Simulation summary

| Compound | Space group | System | Functional | Cell volume per atom [A^3/atom] |
|---|---|---|---|---|
| In2GaAlP4 | Pmm2 | - | LDA | 22.2 |
| TaNbSb2 | Cm | - | GGA-PBE | 21.7 |
| cubic ZnCo$_2$S$_4$ | Fd$\bar{3}$m | +2% uniaxial strain along [001] | PET-MAD-S 1.6+D3(BJ) (machine-learned potential) | 15.5 |
| monoclinic ordered MoVS$_{3.5}$Se$_{0.5}$ | Pm | - | PBE+D3(BJ) | 17.1 |
| tetragonal Ca$_3$Ru$_2$O$_7$ (bilayer calcium ruthenate) | I4/mmm | - | GGA-PBEsol | 12.1 |
| tetragonal Sr$_2$NbTiO$_6$ | P4/mmm | +1% biaxial strain in the (001) plane | GGA-PBEsol | 12.6 |
| trigonal Ca$_4$Nb$_2$O$_9$ | P$\bar{3}$m1 | - | r²SCAN | 14.1 |
| tetragonal ordered PbZr$_{0.5}$Ti$_{0.5}$O$_3$ | P4mm | P4mm order with 67% unlike pairs | r2SCAN+rVV10 | 13.6 |
| monoclinic TiIrO$_4$ | P2$_1$/c | - | PET-OMat-S (machine-learned potential) | 10.9 |
| CaMnPb2 | I-4m2 | -1% biaxial strain in the (001) plane | GGA-PBE | 26.8 |
| elpasolite CLLC | - | at 3 GPa | PBEsol+D3(BJ) | 25.8 |
| CdSc2S4 | Fd-3m | - | SCAN | 22.3 |